formula, symmetry, case, theory, change in net magnetic moment per vacancy [Bohr magnetons]
Sr2CuGaO3S, P4/nmm, neutral copper vacancy, r²SCAN, 0.00
Ni5PdAl2, P4/mmm, neutral Al vacancy, r²SCAN, 1.41
Hf5Pt2Cu3In3Sn2, C2, neutral copper vacancy, r2SCAN+rVV10, 0.00
Al2SeS, R3m, neutral Al vacancy, r²SCAN, 1